DFT results

## CuNi$_{2}$Se$_{4}$ in #227
HSE06 results
largest absolute integrated magnetization in any Ni atomic sphere: 1.00 μ_B
largest absolute integrated magnetization in any Se atomic sphere: 0.14 μ_B
largest absolute integrated magnetization in any Cu atomic sphere: 0.13 μ_B